First-principles data

Compound	Space group	Theory	Remark	ΔE relative to the P-62m ordered structure (50% unlike pairs) [meV per atom]
Hf6SnBi2 intermetallic	P-62c, No. 190	PET-MAD-S 1.6 (machine-learned potential)	doubtful: a label or description may not fit the structure that was computed	26.39